Calculated properties

DFT (r2SCAN) predicts that Al12Be12RuLi4 in I-43m has a net magnetic moment μ of 0.0 μB/atom.

r2SCANh gives Ti4Ta2O13 in C2/c a net magnetic moment μ of 0.0 μB/atom.

DFT (r2SCAN) predicts that CuW8Ta5 in P4/mmm has a net magnetic moment μ of 0.0 μB/atom.

DFT (r2SCAN) predicts that NiMo7Sc2 in P4/mmm has a net magnetic moment μ of 0.0 μB/atom.

DFT (r2SCAN) gives pyrite-type PtP2 a net magnetic moment μ of 0.0 μB/atom.

r2SCAN+U gives AlAu2FeO4 in C2/m a net magnetic moment μ of 0.0 μB/atom.

r2SCAN+U gives V2CuLi6O6F3 in P-1 (remark: the magnetic order is undecided) a net magnetic moment μ of 0.1 μB/atom.

DFT (r2SCAN) gives WMgYLiN4 in I-4 a net magnetic moment μ of 0.0 μB/atom.